First-principles data

r2SCAN meta-GGA predicts that Hf2Nb4In3C3 in C2/c has an E_form of -0.63 eV per atom.
r2SCAN meta-GGA predicts that WFeRhIr in I-4m2 has an E_form of -0.22 eV per atom.
r2SCAN meta-GGA gives MgZr6In in P4/mmm an E_form of -0.13 eV per atom.
r2SCAN meta-GGA gives MgNi2Cu3 in P6/mmm an E_form of 0.01 eV per atom.
r2SCAN meta-GGA gives RbBaCu2F8 in I-4 an E_form of -2.54 eV per atom.
r²SCAN+rVV10 predicts that C4H8Br4Si in P-421c has an E_form of -0.14 eV per atom.
r2SCAN meta-GGA gives RaHfSi3O9 in P-6c2 an E_form of -3.30 eV per atom.
r²SCAN+rVV10 predicts that dicesium telluride (Cs2Te) in Pnma has an E_form of -1.26 eV per atom. In experiments on it, the formation enthalpy is -361.42 kJ/mol (solution calorimetry).
r2SCAN meta-GGA gives YSc2Pd9 in P4/mmm an E_form of -0.87 eV per atom.
r²SCAN+rVV10 predicts that Rb4Ac3PuS8 in R-3m has an E_form of -2.12 eV per atom.
r2SCAN meta-GGA predicts that Sc5Mg2Ag2Zn in P4/mbm has an E_form of -0.12 eV per atom.
r2SCAN meta-GGA gives NpNiAsN in P4/nmm an E_form of -1.08 eV per atom.
r2SCAN meta-GGA gives Tm6BiO12 in R-3 an E_form of -3.35 eV per atom.
r2SCAN meta-GGA predicts that Ti3WB4 in Pm has an E_form of -0.87 eV per atom.
r²SCAN+rVV10 predicts that Tl3IClF in P21/m has an E_form of -1.27 eV per atom.
r²SCAN+rVV10 predicts that C18H13BF2N2O3 in P-1 has an E_form of -0.33 eV per atom.